Simulation summary

| Crystal | Symmetry | Case | Functional | Remark | Result |
|---|---|---|---|---|---|
| MoVTe4 | Cm | sheet, 2 layers | rVV10 | - | density of states within about 0.2 eV of the Fermi level 0.560 states/eV per atom |
| Pd2InGa | P4/mmm | (110) surface, 6.5 Å film | MVS | doubtful | density of states within about 0.2 eV of the Fermi level 0.587 states/eV per atom |
| tetragonal RuRhCo | I4mm | - | WC | - | density of states within about 0.2 eV of the Fermi level 1.275 states/eV per atom; mean Fermi velocity 3.749 10⁵ m/s; spin polarisation near the Fermi level -2.45 %; largest spin moment on one atom 0.786 μB |
| HfTaSi | - | (100)-oriented film, around 11 Å in thickness, indices relative to the ordered structure's axes, outermost Ta exchanged for Mo | PBEsol | - | density of states within about 0.2 eV of the Fermi level 0.662 states/eV per atom |
| monoclinic CaNi2In2 (0 1 0) | C2/m | 9.9 Å thin film | PBEsol | doubtful | density of states within about 0.2 eV of the Fermi level 0.718 states/eV per atom |
| CrFe3Ir4 | I4/mmm | (100) surface, 7.5 Å film | r2SCAN | doubtful: the cells may be in different spin or electronic states, so their differences needn't come from the stated change | density of states within about 0.2 eV of the Fermi level 1.101 states/eV per atom; spin polarisation near the Fermi level 3.78 % |
| orthorhombic Sc3Pt2Al (1 0 0) | Immm | 5.3 Å thin film | LDA | - | density of states within about 0.2 eV of the Fermi level 0.875 states/eV per atom |
| SrPd2InSn | - | (100)-oriented film, around 9 Å in thickness, indices relative to the ordered structure's axes, outermost Sn exchanged for Si | r2SCAN | - | density of states within about 0.2 eV of the Fermi level 0.545 states/eV per atom |
| monoclinic Sc5Co (1 0 0) | C2/m | 15.2 Å thin film | HSEsol | - | density of states within about 0.2 eV of the Fermi level 0.898 states/eV per atom |
| tetragonal Ba9Ga4 (1 0 1) | I4/m | 10.4 Å thin film | BEEF-vdW | - | density of states within about 0.2 eV of the Fermi level 1.039 states/eV per atom |
| monoclinic Mn3Zn2Ga2 (1 0 0) | C2/m | 4.5 Å thin film | r2SCAN | - | density of states within about 0.2 eV of the Fermi level 0.722 states/eV per atom; largest spin moment on one atom 3.590 μB |
| orthorhombic BaCd2 | Imma | - | PBEsol+D3(BJ) | - | density of states within about 0.2 eV of the Fermi level 0.757 states/eV per atom |
| monoclinic CaPdGe (0 1 0) | P21/c | 11.4 Å thin film | SOGGA | - | density of states within about 0.2 eV of the Fermi level 0.499 states/eV per atom |
| CaMnIrGe2 | I-4m2 | (100) surface, 4.0 Å film | PBEsol+SOC | - | density of states within about 0.2 eV of the Fermi level 0.671 states/eV per atom; largest spin moment on one atom 3.644 μB; largest orbital moment on one atom, in size 0.044 μB |
| GdCrO4 | - | (110)-oriented film, approx. thickness 10 Å, Se instead of the outermost O | HSE06 | - | density of states within about 0.2 eV of the Fermi level 0.164 states/eV per atom; spin polarisation near the Fermi level 4.71 %; largest spin moment on one atom 6.945 μB |
| Au3Cu2Zn3 | P-62m | (10-10) surface, 18.1 Å film | PBEsol | - | density of states within about 0.2 eV of the Fermi level 0.321 states/eV per atom |
| SrMgAl4 | P6/mmm | (10-10) surface, 12.0 Å film | HSEsol | doubtful | density of states within about 0.2 eV of the Fermi level 0.311 states/eV per atom |
| orthorhombic Ti5Pd (1 0 0) | Cmmm | 8.7 Å thin film | HSE06 | - | density of states within about 0.2 eV of the Fermi level 0.846 states/eV per atom |
| IrPtSi | F-43m | (110) surface, 11.9 Å film | r2SCAN+D3(BJ)-ATM | - | density of states within about 0.2 eV of the Fermi level 0.393 states/eV per atom |
| hexagonal YNi2Ga (10-10) | P63/mmc | 10.6 Å thin film | HSE06 | doubtful | density of states within about 0.2 eV of the Fermi level 0.564 states/eV per atom |
| tetragonal LaPdSi | I41md | - | LDA | - | density of states within about 0.2 eV of the Fermi level 0.625 states/eV per atom |
| rhombohedral Mg2YPd4Al (10-10) | R-3m | 6.5 Å thin film | rMS-RPBEl | doubtful | density of states within about 0.2 eV of the Fermi level 0.387 states/eV per atom |
| tetragonal BaIr2GaSn (1 0 0) | P4/nmm | 4.4 Å thin film | WC | doubtful | density of states within about 0.2 eV of the Fermi level 0.483 states/eV per atom |
| tetragonal Y3Ru2Ni | P4/mmm | - | HSE06 | - | density of states within about 0.2 eV of the Fermi level 0.310 states/eV per atom |